Calculated properties

Within HSE, Hg2ZnTe3 [I-4m2] is found to have a calculated direct gap Eg,dir of 0.512 eV.
Within AM05, RbC [Pnma] is found to have a calculated direct gap Eg,dir of 3.642 eV.